formula  space group  system  functional  remark  electron affinity [eV]
delafossite CuTaN2  R-3m  (01-12) face, top layer N, then CuTa, from the bulk band edges  HSE  -  4.05
delafossite AgRhO2  -  (0001) face, top layer Ag, then O, from the bulk band edges  r²SCAN  -  4.40
K2Mg2Si2O7  P-31m  (10-10) face, top layer KMg, then 2 O, from the bulk band edges  r²SCAN  -  -1.55
beta-Sr2VO4  -  (100) face, top layer O, then Sr, SrO, SrO, VO, O, O, VO, SrO, SrO, Sr, O and SrO2, from the bulk band edges  r2SCAN+U  The ionisation energy lies outside the usual range, so it may be wrong  0.60
strontium chromium tantalum oxide Sr2CrTaO6  Fm-3m  (100) face, top layer Sr2O2, then CrTaO4, from the bulk band edges  HSE  -  0.47
strontium ruthenium oxide SrRuO3  C2/m  (100) face, top layer O, then Sr, from the bulk band edges  HSE  -  3.19
calcium tungsten oxide CaWO4  I4_1/amd  (101) face, top layer Ca, then 2 O, from the bulk band edges  HSE  -  1.42
BaAg2S2  P-3m1  (0001) surface, ending in Ag over S, from the bulk band edges  HSE  -  3.56
Cu2CdSiSe2S2  C2  (100) surface, ending in half a plane of Cu over SeS, from the bulk band edges  r²SCAN  -  3.82
BiAuOTe  P4/nmm  (102) face, top layer AuO, then Te, from the bulk band edges  r²SCAN  -  4.33
Yb(H2PO2)3  C2/m  (100) face, top layer H, then 2 H, H and P, from the bulk band edges  HSE  -  2.35
FeSi-type OsSi  P2_13  (110) face, top layer Si, then OsSi, from the bulk band edges  HSE  -  4.34
ordered MgSiAs0.5P1.5  C2  (100) face, top layer half a layer of AsP, then MgSi, from the bulk band edges  r²SCAN  -  4.22
BiNbO4  Cmc21  (010) surface, ending in O over Bi, from the bulk band edges  HSE  -  3.77
B2AsP  P-4m2  (001) face, top layer half a layer of As, then B, from the bulk band edges  r²SCAN  -  4.24
K(H2SO4)(HSO4)  P2_1/c  (010) face, top layer 2 O, then half a layer of K and S, from the bulk band edges  r²SCAN  -  1.03
inverse trirutile Cr2WO6  P4_2/mnm  (110) face, top layer 3 O, then Cr4W2O6, from the bulk band edges  r2SCAN+U  -  5.41
barium tin oxide Ba4Sn3O10  Cmce  (100) face, top layer half a layer of O, then 2 O and Ba4Sn3O4, from the bulk band edges  r²SCAN  -  2.60
Ba2ZnN2  I4/mmm  (101) surface, ending in Ba over N, from the bulk band edges  HSE  The ionisation energy lies outside the usual range, so it may be wrong  0.69
C18H12F4MnN2O6  P-1  (1-10) surface, ending in H (out of CH) over N, C (out of CF), H, C, C, H, C (out of CO2), C, half a plane of H and 2 H, from the bulk band edges  r2SCAN+rVV10  -  3.83
Cu2HgSiTe3Se  Cm  (110) face, top layer half a layer of Hg, then Te, Cu and Te, from the bulk band edges  r2SCAN+rVV10  -  4.51
CsNS2O4F2  P2_1/c  (010) face, top layer O, then O and SO2, from the bulk band edges  HSE  -  1.27
SnGe2O6  C2/c  (100) surface, ending in O over Sn, from the bulk band edges  HSE  -  5.39
Ni2Si(P2O7)2  C2/c  (001) face, top layer O, then O and P, from the bulk band edges  r2SCAN+U  -  5.18
SrB2O4  Pbcn  (010) face, top layer 2 O, then 2 B, from the bulk band edges  HSE  -  0.87
gadolinium niobium oxide Gd3NbO7  Cmcm  (001) face, top layer Gd2O3, then 2 O, from the bulk band edges  HSE  -  0.84
potassium beryllium fluoride K2BeF4  Pnma  (001) face, top layer K, then 2 F, from the bulk band edges  r²SCAN  -  -0.84
TmWO4Cl  P-1  (111) face, top layer Tm, then O, from the bulk band edges  HSE  4f levels left out  2.81
silver cadmium indium selenide AgCd2InSe4  I-42m  (110) face, top layer Cd2Se2, then AgInSe2, from the bulk band edges  HSE  -  4.97
Ba3Sb4O  P2_1/c  (011) face, top layer Sb, then Sb and Sb, from the bulk band edges  r2SCAN+rVV10  -  3.14
platinum tin telluride PtSnTe  P2_13  (210) face, top layer Sn, then Pt, from the bulk band edges  r²SCAN  -  4.50
Ba2TiSe4  P21/m  (001) surface, ending in Ba over Se, from the bulk band edges  r2SCAN+rVV10  -  2.24